{"formula": "second transition state in the aqueous oxidation of the Si-Ge bond of SiH(GeH3)(OH)-GeH3 (a cluster model of SiGe) by H2O2", "case": "3 further explicit waters, etchant at 1 mol/L, multistep oxidation; at this point: H transfer", "xc": "ωB97M-V/SMD//B3LYP-D4", "Si-Ge Wiberg bond order (bond to the leaving group)": 0.91, "intrinsic atomic orbital charge on the central Si [e]": 0.93, "intrinsic atomic orbital charge on the leaving Ge [e]": 0.13}
{"formula": "first transition state in the aqueous oxidation of the Si-Ge bond of Si(GeH3)2(OH)-GeH3 (a cluster model of SiGe) by H2O2", "case": "3 further explicit waters, etchant at 1 mol/L, multistep oxidation; at this point: Si-O forms and H transfer", "xc": "ωB97M-V/SMD//B3LYP-D4", "Si-Ge Wiberg bond order (bond to the leaving group)": 0.91, "intrinsic atomic orbital charge on the central Si [e]": 0.75, "intrinsic atomic orbital charge on the leaving Ge [e]": 0.17, "Si-O Wiberg bond order (forming bond)": 0.32}
{"formula": "intermediate in the aqueous oxidation of the Si-Ge bond of Si(OSiH3)2(GeH3)-GeH3 (a cluster model of SiGe under its native oxide) by peracetic acid", "case": "3 further explicit waters, etchant at 1 mol/L, multistep oxidation; at this point: adduct", "xc": "ωB97M-V/SMD//B3LYP-D4", "Si-Ge Wiberg bond order (bond to the leaving group)": 0.88, "intrinsic atomic orbital charge on the central Si [e]": 1.12, "intrinsic atomic orbital charge on the leaving Ge [e]": 0.16}
{"formula": "the first transition state in the aqueous cleavage of the Si-Ge bond of Si(GeH3)(OH)2-GeH3 (a cluster model of SiGe) by acid hydrolysis with H3O⁺", "case": "3 further explicit waters, etchant at 1 mol/L, direct path with no adduct; at this point: Si-O forms, Si-Ge breaks and H transfer", "xc": "ωB97M-V/SMD//B3LYP-D4", "Si-Ge Wiberg bond order (bond to the leaving group)": 0.28, "intrinsic atomic orbital charge on the central Si [e]": 1.46, "intrinsic atomic orbital charge on the leaving Ge [e]": -0.32, "Si-O Wiberg bond order (forming bond)": 0.62}
{"formula": "transition state in the aqueous oxidation of the Si-Ge bond of SiH2(GeH3)-GeH3 (a cluster model of SiGe) by H2SO5", "case": "3 further explicit waters, etchant at 1 mol/L, its parts already together, one-step oxidation; at this point: Si-O forms, Ge-O forms, Si-Ge breaks, O-O breaks and 2 H transfers", "xc": "ωB97M-V/SMD//B3LYP-D4", "Si-Ge Wiberg bond order (bond to the leaving group)": 0.79, "intrinsic atomic orbital charge on the central Si [e]": 0.46, "intrinsic atomic orbital charge on the leaving Ge [e]": 0.25, "Si-O Wiberg bond order (forming bond)": 0.28}
{"formula": "the third transition state in the aqueous cleavage of the Si-Ge bond of SiH2(GeH3)-GeH3 (a cluster model of SiGe) by HF", "case": "3 further explicit waters, etchant at 1 mol/L, associative path; at this point: H transfer", "xc": "ωB97M-V/SMD//B3LYP-D4", "Si-Ge Wiberg bond order (bond to the leaving group)": 0.04, "intrinsic atomic orbital charge on the central Si [e]": 0.92, "intrinsic atomic orbital charge on the leaving Ge [e]": -0.19}
{"formula": "first intermediate in the cleavage of the Si–Ge bond of the SiGe cluster model Si(GeH3)(OH)2-GeH3 by HF2⁻ in water", "case": "3 further explicit waters, etchant at 1 mol/L, associative path; at this point: adduct", "xc": "ωB97M-V/SMD//B3LYP-D4", "Si-Ge Wiberg bond order (bond to the leaving group)": 0.87, "intrinsic atomic orbital charge on the central Si [e]": 1.24, "intrinsic atomic orbital charge on the leaving Ge [e]": 0.11, "Si-F Wiberg bond order (new bond)": 0.40}
{"formula": "second activated complex formed as HF splits the silicon–germanium bond of Si(SiH3)2(OH)-GeH3 (a cluster mimicking SiGe) in aqueous solution", "case": "3 further explicit waters, etchant at 1 mol/L, associative path; at this point: Si-Ge breaks", "xc": "ωB97M-V/SMD//B3LYP-D4", "Si-Ge Wiberg bond order (bond to the leaving group)": 0.09, "intrinsic atomic orbital charge on the central Si [e]": 1.09, "intrinsic atomic orbital charge on the leaving Ge [e]": -0.36}